Compound; Symmetry; System; Functional; Remark; Result
La2Pt3AgSn4; P-4m2; Bi-for-Sn substitution (site 2 of 3), sublattice concentration 1/16; MS-PBEl; -; density of states within about 0.4 eV of the Fermi level 0.452 states/eV per atom
BaGa4O7; P63/m; -; HISS; -; "hole mass (harmonic mean over directions) 1.381 m_e; shear modulus (Hill average) 76.50 GPa; Young's modulus (Hill average) 198.4 GPa; elastic constant C11 272.2 GPa; elastic constant C12 131.0 GPa; elastic constant C13 89.26 GPa"
Li2IrCl6; R-3; sheet, 1 layer; hybrid DFT (HSE06); -; largest spin moment on one atom 0.682 μB
Ta2NbWS8; Pmm2; Br-for-S substitution (site 4 of 4), sublattice concentration 1/32; optB88-vdW; doubtful: it includes the strain energy of another functional's geometry; substitution energy -0.05 eV
K4Hf3TiS8; R-3m; -; PET-MAD-S 1.6 (machine-learned potential); -; "elastic constant C44 36.67 GPa; highest zone-centre vibration of the computed cell 329.1 cm⁻¹; energy of mixing from KHfS2 and KTiS2 in the R-3m structure -11.02 meV/atom; Poisson's ratio (Hill average) 0.260; longitudinal speed of sound in a polycrystal 4.677 km/s; transverse speed of sound in a polycrystal 2.664 km/s"
Cd4HgSeTe4; Cm; -; DFT (PBEsol); doubtful: the gap is so narrow that the bands may be crossed or inverted; theoretical band gap 0.03 eV
SrCaZn2Sn2; P3m1; (11-20) surface plane, slab thickness = 4.7 Å; DFT (PBEsol); -; surface energy 0.89 J/m²
Ti4MnIr; -; (110) film, approximately 8 Å thick, with Co on the outermost Ir sites; DFT (r2SCAN); -; work function 4.15 eV
ScNi2Ge2; I4/mmm; (100) surface plane, slab thickness = 5.8 Å; SevenNet-l3i5 (machine-learned potential); -; surface energy 1.18 J/m²
Zr4VCN4; Cm; Ti-for-Zr substitution (site 4 of 4), sublattice concentration 1/12; DFT (PBEsol); -; density of states within about 0.4 eV of the Fermi level 0.396 states/eV per atom
Ga7P2As3Sb2; P1; neutral As vacancy (site 3 of 3), relative to the pure elements, supercell of 28 atoms; MACE-MPA-0 (machine-learned potential); -; formation energy 2.48 eV
CoNiGe2; Pmn21; (010) surface plane, slab thickness = 10.6 Å; DFT (r2SCAN); -; surface energy 2.39 J/m²
ZrAgAl; P-6m2; -; hybrid DFT (HSE06); -; theoretical band gap 0.00 eV
HfFe4Pt; F-43m; -; MS-B86bl; -; "density of states within about 0.4 eV of the Fermi level 0.808 states/eV per atom; spin polarisation near the Fermi level -38.14 %; largest spin moment on one atom 2.418 μB"
C14 Laves phase Mg2Eu; -; (10-10) surface plane, slab thickness = 10.8 Å; hybrid DFT (HSE06); -; "density of states within about 0.2 eV of the Fermi level 0.614 states/eV per atom; spin polarisation near the Fermi level 11.62 %; largest spin moment on one atom 7.193 μB"
HfNi8; I4/mmm; (110) surface plane, slab thickness = 10.7 Å; PET-OMat-S (machine-learned potential); -; surface energy 2.29 J/m²